Simulation summary

Crystal  Case  Functional  Remark  Result
adsorbed cyclopentadiene (C5H6) on Ir(111)  -  rev-vdW-DF2  this method missed its lab check on binding energies  harmonic free energy of adsorption at 10 Pa and 200 °C -1.04 eV; harmonic free energy of adsorption at 10 Pa and 300 °C -0.75 eV; harmonic free energy of adsorption at 10 Pa and 400 °C -0.46 eV
W in place of one Si atom 2.5 Å below the Si-terminated tetragonal MoSi2(112) surface  -  rev-vdW-DF2  -  z(W) − z(top atoms of clean surface) -2.35 Å; off-site displacement of W 0.26 Å; closest tungsten–molybdenum contact distance 2.57 Å; closest tungsten–silicon contact distance 2.58 Å; partial charge on W from Bader analysis 0.28 e; Δr$_{max}$ (host atoms) 0.71 Å
wurtzite-type GaN  ε = +3% (biaxial), (0001) film, collective wurtzite-to-wurtzite inversion via the layered-hexagonal geometry  DFT (LDA)  the same calculation in r2SCAN+rVV10 missed its lab check; real films switch at far lower fields  E$_{c}$,int from the path's maximum slope, forward direction 35.1 MV/cm; intrinsic coercive field from max. dE/dP along the path, backward switching 35.0 MV/cm
R3m InGaZnO$_{4}$ with 11.1% of the Zn atoms replaced by W (1.4×10²¹ cm⁻³)  layered Ga/Zn ordering, periodically repeated neutral impurities of C$_{s}$ symmetry, r2SCAN lattice of the pure host crystal, spin-orbit coupling not included  TASK on r2SCAN geometries  the same calculation in HSE06 missed its lab check  Fermi energy referenced to the VBM 4.494 eV; increase in the optical absorption threshold energy 1.824 eV; electron effective mass from the plasma frequency 0.637 m0; ω$_{p}$ (unscreened) 2.43 eV